Simulation summary

Task: estimate the MACE-MPA-0 (machine-learned potential) result for Hf2NbAl (space group Cmcm).
Answer: minimum optical phonon frequency ω$_{min}$ at the Γ point (imaginary modes negative) 67.92 cm⁻¹

Q: What does MACE-MPA-0+D3(BJ) (machine-learned potential) give for 4H-SnS2 (space group P63mc)?
A: The mean atomic volume is 22 Å3/atom.

Task: estimate the PET-OMat-S (machine-learned potential) result for Mg$_{3}$NbAu$_{4}$ (space group P4/mmm, no. 123) (-1% (001) biaxial strain).
Answer: elastic strain energy 0.430 meV atom⁻¹ and average in-plane normal stress (+ tensile, − compressive) -0.381 GPa

Experiment gives unstrained KMnF3 (perovskite, Pm-3m) a density of 3.38 g/cm³ (X-ray density). Experiment gives unstrained KMnF3 (tetragonal, below Tc1, I4/mcm) a = 5.885, c = 8.376 Å (95 K).
Q: What does DFT-PBEsol give for tetragonal perovskite potassium trifluoromanganate (space group I4/mcm, no. 140) (-1.5% [001] uniaxial strain) (remark: not the ground state)?
A: The unit-cell parameter a is 5.899 Å, the c is 8.291 Å, the density is 3.478 g/cm^3, the mean nearest-neighbor separation is 2.220 Å, the minimum distance from F to its nearest neighbors is 2.073 Å and the longest F bond length in the first coordination shell is 2.104 Å.

Task: estimate the r2SCAN+rVV10 result for TiV$_{5}$W$_{2}$ (space group I4/mmm, no. 139).
Answer: electronic density of states near the Fermi level (within about 0.2 eV) 1.443 states/eV per atom

Q: What does vdW-DF-cx give for Mg2CdZnO4 (space group P3m1) (-1.2% biaxial strain in the (0001) plane)?
A: The directional harmonic mean hole mass ⟨1/m$_{h}$*⟩⁻¹ is 0.928 m_e, the elastic strain energy is 1.850 meV atom⁻¹ and the average in-plane normal stress (+ tensile, − compressive) is -1.706 GPa.

Q: What does PBEsol+U give for CuMnGaS$_{3}$ (space group P1, no. 1) (parallel spins)?
A: The highest spin magnetic moment among all atomic sites is 4.180 Bohr magnetons.

Task: estimate the TM result for Ta$_{3}$W$_{6}$Mo$_{2}$ (space group C2/m, no. 12).
Answer: electronic density of states near the Fermi level (within about 0.4 eV) 0.442 states/eV per atom

Q: What does N12 give for UV$_{2}$ (space group Fd$\bar{3}$m, no. 227) (+1.5% [001] uniaxial strain)?
A: The computed electronic band gap is 0.0 eV.

Task: estimate the SevenNet-0 (machine-learned potential) result for YSn$_{2}$ (space group P6/mmm, no. 191) (remark: doubtful: it relaxed to a cell whose proportions differ from the given one's by over 8%; without LO-TO splitting).
Answer: highest Γ-point phonon frequency 82 cm⁻¹

Q: What does rVV10 give for C$_{6}$H$_{4}$S$_{4}$ (space group P2$_{1}$/c, no. 14) (under 3 GPa pressure) (remark: without LO-TO splitting)?
A: The highest Γ-point phonon frequency is 3162 cm⁻¹.

Task: estimate the WC result for LuAgO2 (space group P63/mmc) (remark: doubtful).
Answer: directional harmonic mean hole mass ⟨1/m$_{h}$*⟩⁻¹ 1.399 m_e